Calculated properties

the reaction Rh(CH2CHCH2)(CO)2* → Rh(CO)2* + CH2CHCH2* on Rh(111) by harmonic transition-state theory on r2SCAN+rVV10//rev-vdW-DF2 (remark: the same calculation in rev-vdW-DF2 missed its lab check on barriers; a ligand is bound by another atom than usual; DFT didn't follow the whole path; the slab's lower magnetic state isn't used) → log₁₀(k_−1/s⁻¹), reverse step, per site with θ = 1 for each reacting adsorbate, T = 300 °C 6.1